Calculated properties

Q: What does LDA give for the fcc copper (110) surface (7.5 Å thick film)?
A: The work function φ is 4.81 eV.
Experiment gives it a work function of 4.5 eV (single crystal, (110) face, angle-resolved photoemission).